DFT results

formula; system; theory; zero phonon line (electron capture at charge -1) [eV]; relaxation energy (electron capture at charge -1) [eV]; mean phonon energy (electron capture at charge -1) [meV]; lower bound on the Huang Rhys factor (electron capture at charge -1); classical barrier to nonradiative capture (electron capture at charge -1) [eV]; emission peak if radiative (electron capture at charge -1) [eV]
CuAu-ordered In0.5Al0.5As; In vacancy; r2SCAN+rVV10 with HSE06 band edges; 0.78; 0.23; 24; 9.7; 0.33; 0.55